DFT results

tetragonal SrHgTi$_2$O$_6$ (P4$_2$/nmc, tetragonal), gap: HSE06, wavelength: 589, thickness: 500; r²SCAN with spin-orbit coupling, by independent particles and with the shift to HSE06's gap; spread of the absorption onset energy E$_{onset}$ between polarisations (with SOC): 0.44 eV; α$_{SOC}$(589 nm): 0.00 per μm; solar cell efficiency limit η$_{max}$ at 500 nm absorber thickness including spin-orbit interaction: 3.2 %; high-frequency dielectric constant in the independent-particle approximation with spin-orbit coupling: 5.87; Abbe number with SOC: 13.2
tetragonal Ba$_2$OTe (P4/nmm, tetragonal), gap: HSE06, wavelength: 589, thickness: 500; r²SCAN with spin-orbit coupling, by independent particles and with the shift to HSE06's gap; spread of the absorption onset energy E$_{onset}$ between polarisations (with SOC): 0.82 eV; α$_{SOC}$(589 nm): 0.00 per μm; solar cell efficiency limit η$_{max}$ at 500 nm absorber thickness including spin-orbit interaction: 9.3 %; high-frequency dielectric constant in the independent-particle approximation with spin-orbit coupling: 4.87